DFT results

Compound, Functional, Remark, Result
a-SiO1.687N0.209, HSE06, a learned potential made the glass, calculated electronic band gap taking tail states into account 4.93 eV
a-Sb41As27Te32, r2SCAN with HSE06's shift, "a learned potential made the glass; this method failed a lab check: Tauc gap, between like materials", calculated Tauc bandgap Eg 0.396 eV
a-Ge23Sb23Se54, r²SCAN, a learned potential made the glass, static relative permittivity εr 20.3
amorphous Hf63Zr30Ti7 oxide, r²SCAN, a learned potential made the glass, static relative permittivity εr 19.9